DFT results

r2SCAN+rVV10//rev-vdW-DF2 run on RuCl2(CO)3* + Al* -> RuCl(CO)3* + AlCl* on Ru (0001) (remark: the same calculation in rev-vdW-DF2 missed its lab check) finished: activation barrier from the separately adsorbed reactants = 0.33 eV
rev-vdW-DF2 run on MoF* + H* → Mo* + HF* on Mo(110) (remark: this method missed its lab check; the saddle is only one stage's, and another may be higher; DFT didn't follow the whole path) finished: activation barrier from the separately adsorbed reactants = 1.85 eV
RPBE//rev-vdW-DF2 run on the reaction Ir(EtCp)* + H* → Ir* + EtCpH* on Ir(111), EtCpH: 1-ethylcyclopentadiene (remark: the path may rise further; only an estimate, as no saddle converged) finished: activation barrier from the separately adsorbed reactants = 2.45 eV
optB88-vdW//rev-vdW-DF2 run on bimolecular surface reaction of RhCl(PF3)2 and AlH2 adsorbates to Rh(PF3)2 and AlH2Cl adsorbates on the (111) face of rhodium (remark: the same calculation in rev-vdW-DF2 missed its lab check; a bond is so stretched that an adsorbate may be little more than its pieces) finished: activation barrier from the separately adsorbed reactants = 0.20 eV
r2SCAN+rVV10//rev-vdW-DF2 run on reaction Al(C2H5)3Cl* + TiCpCl2* → Ti(C2H5)CpCl2* + Al(C2H5)2Cl* on Al-terminated γ-TiAl(110) (remark: the same calculation in rev-vdW-DF2 missed its lab check; the energy of spin polarization is rev-vdW-DF2's; a lower path, on which other bonds change too, may exist; only an estimate, as no saddle converged; the slab's lower magnetic state isn't used; further bonds break past the saddle) finished: activation barrier from the separately adsorbed reactants = 1.58 eV
optB88-vdW//rev-vdW-DF2 run on the reaction AlH(CH3)2Cl* + Rh(CO)2* → Rh(CH3)(CO)2* + AlH(CH3)Cl* on Al/Rh-terminated RhAl(110) (remark: the same calculation in rev-vdW-DF2 missed its lab check; a bond is so stretched that an adsorbate may be little more than its pieces; the barrier may be far too high, as the path may not begin at the reactant's lowest pose) finished: activation barrier from the separately adsorbed reactants = 1.12 eV